Task: estimate the LAK on r²SCAN geometries result for an O atom (bonded to 1 In, 1 Ga and 1 Zn; 3.55 Å from the defect) at interstitial H (charge -1; as H on metal; nearest metals In at 1.7 Å, In at 2.4 Å, In at 3.1 Å, Zn at 3.3 Å and Zn at 3.6 Å) in amorphous In-Ga-Zn oxide (In:Ga:Zn = 4:2:3) (remark: such values missed their lab check; a learned potential made the glass; usually not the lowest form at this charge).
Answer: NQCC C_Q for ¹⁷O 4.28 MHz

Q: What does ωB97M-V//ωB97X-D3(BJ) give for gaseous PHF2 (name: difluorophosphine)?
A: The ionisation energy (vertical) is 10.91 eV.